Simulation summary

r2SCAN gives N substituting for O (1-fold site) in BaYP2O8 (P-3m1) (1 in 24) a length of lattice vector a of 5.393 Å, a lattice constant c of 7.613 Å, an average distance from the dopant site to its nearest neighbor of 1.677 Å and a relative variation of the volume per atom of -0.356 %.